DFT results

compound	symmetry	case	theory	V/N [Å³/atom]
NaLiSrBr4	Cm	at 2 GPa	WC	27.1
Ag2CoAl3	No. 123	-	DFT-LDA	14.0
CaGeTe2	No. 6	-	r2SCAN meta-GGA	31.3
Pt3Pd3Ag3AlIn2	No. 35	-	DFT (PBEsol)	15.9
AuCoS2	No. 166	-	B1WC	16.3
Ru2Ir2Co	No. 71	-	r2SCAN meta-GGA	13.3
Ta2RhAu	No. 123	-	DFT (PBEsol)	16.0
TaAuAl	P4/nmm	-	r2SCAN meta-GGA	17.1
Hf2ZrTiS4Se4	No. 1	-	HSE06+D3(BJ)	21.5
ZnTl2SnP4	I-42m	-	r2SCAN+SOC	24.8
KBrCl2	P63/mmc	-	DFT (PBEsol)	39.6
In2GaAlN4	No. 111	-2% isotropic strain within the (001) plane	DFT (PBEsol)	12.8